Simulation summary

B4 zinc oxide, substitutional Pd on the Zn site (Pd_Zn), charge -1, spin 1/2, about Cs symmetry, nucleus: O with 4 Zn at 1.96 to 1.99 Å, 3.25 Å from the atom with the most spin; DD-PBE0 on HSE06 geometries; ¹⁷O A_iso -5.48 MHz; ¹⁷O dipolar hyperfine coupling T (A∥ = a_iso + 2T) -1.27 MHz; quadrupolar coupling constant χ of oxygen-17 0.28 MHz; net spin within the atom's Voronoi cell 0.008 electrons
polar orthorhombic Hf0.5Zr0.5O2(001) thin film (space group Pca2_1) with silicon-terminated CoSi2(001) top and bottom electrodes shorted together, 8 cation planes thick, ordered alloy, fluorite-type CoSi2 strained to fit the film, abrupt single-domain model, polarization counted from cubic fluorite, with 1/2 O removed for each outermost cation at its top interface, polarized away from the top interface; HSE06 band edges on the r²SCAN+rVV10 line-up (remark: this method missed its lab check; the electrode is strained by up to 5.1%); electron barrier height for polarization directed away from the interface 2.19 eV; n-type Schottky barrier with polarisation pointing towards the interface 2.02 eV; φ_Bp at the interface where P points from the electrode into the film 3.57 eV; hole barrier Φ_h at the interface with positive bound polarization charge 3.74 eV
2H-aluminum nitride, B–Ca complex (B_Al–Ca_Al), most favourable atomic arrangement for each defect charge; DFT-r2SCAN (remark: not checked against measurements); (0/-1) CTL above the VBM 1.05 eV; dε(0/-1)/dP, referenced to the VBM -12 meV/GPa; pressure coefficient of E_C − ε(0/-1) 54 meV/GPa
α-quartz SiO2 [P3221], As on Si's site next to Zr on Si's site, charge 0, spin 1/2, about C1 symmetry, nucleus: Si with 4 O at 1.61 to 1.63 Å, 3.11 Å from the atom with the most spin; DFT-HSE06 (remark: this charge is never the stable one); net spin within the atom's Voronoi cell 0.009 electrons; s-projected spin magnetization within the atom's PAW sphere 0.002 electrons; PAW-sphere p spin population of the atom 0.005 electrons; atomic d spin population ρ_d (PAW sphere) 0.004 electrons
2H-WSe2 [P63/mmc], N on Se's site, net spin 1 μB at charge 0 and 0 μB at charge -1; HISS (remark: this method missed its lab check); (0/-1) CTL above the VBM 0.31 eV; (0/-1) CTL below the CBM 1.22 eV
NO/a-HfO2 (6.7 F nm⁻²), molecular adsorption, coverage 0.84 nm⁻²; r²SCAN+rVV10 (remark: not checked against measurements; one small patch, and a learned potential made the glass; the surface is metastable, as it has a lower form); E_ads (negative for stable adsorption) -0.56 eV
CaAg2 [Imma]; TASK (remark: not checked against measurements); total Fermi surface area, summed over both spins 19.9 Å⁻²; mean Fermi velocity v_F 9.24 ×10⁵ m/s; Fermi-level DOS per atom 0.318 states/(eV atom)
product complex of the gas-phase protolysis Cu(P(CH3)3)(acac) + HCl → Cu(P(CH3)3)Cl + Hacac, singlet; Hacac: acetylacetone (enol), acac: acetylacetonate; PBE0-D3(BJ)//ωB97X-D3(BJ) (remark: not checked against measurements); H_rel (298 K, separated reactants as zero) -94.7 kJ mol⁻¹
monoclinic Hf0.5Zr0.5O2 of space group P21/c doped with Gd (6.25% of cation sites) and Ti (3.12% of cation sites), compensated by vacancies on 1.56% of O sites, no applied stress, one SQS realization with cell contents Zr15Hf14Gd2TiO63; r²SCAN+rVV10; ρ 7.766 g/cm^3; effective IR-active phonon frequency 341 cm-1
V_Ga near the interface of pseudomorphic Al0.25Ga0.75N on GaN(0001), 1.0 Å from interface 2 into the Al0.25Ga0.75N facing the N-polar (000-1) face of GaN, bonded to 4 N; DFT-HSE06 (remark: one site in one model; this method missed its lab check); E_t − E_v (-1/-2), Al0.25Ga0.75N 1.97 eV; trap level (-1/-2) below E_C of Al0.25Ga0.75N 1.74 eV; E_t − E_v (-2/-3), GaN 2.14 eV; trap level (-2/-3) below E_C of GaN 1.07 eV; E_t − E_v (-2/-3), Al0.25Ga0.75N 2.36 eV; trap level (-2/-3) below E_C of Al0.25Ga0.75N 1.36 eV
Mo(110), with half a layer of O in threefold hollows (2×1), band of the symmetric N-H stretch of NH2 bonded to Mo and N (one mode per cell) at the reacting site after the step N2H4 → NHNH2* + H* (N2H4 dissociates at a bond to H), 1.1 nm² cell; rev-vdW-DF2 (remark: such values missed their lab check in r2SCAN+rVV10; the product may have lower forms); harmonic normal-mode frequency 3231 cm-1
hydroxylated hexagonal La2O3(0001), with 10.0 OH per nm², reaction O-La(iPrCp)2* + H2O → O-La(iPrCp)(OH)* + iPrCpH (co-reactant's ligand exchange; following O-H* + La(iPrCp)3 → O-La(iPrCp)2* + iPrCpH; the grafted La is bonded to one O and two OH of the surface), 1.20 nm² cell; r²SCAN+rVV10; d(H–C) at the TS (bond formed) 1.29 angstrom; d(La–O) at the TS (bond formed) 2.79 angstrom; R(O-H) in the transition-state geometry, bond broken 1.37 angstrom; TS bond length r(La–C), shortest of 5 bonds broken in the reaction 3.11 angstrom; length of the longest of 5 scissile La–C bonds in the TS geometry 4.42 angstrom; minimum possible magnitude of the imaginary frequency at the saddle point 685 cm-1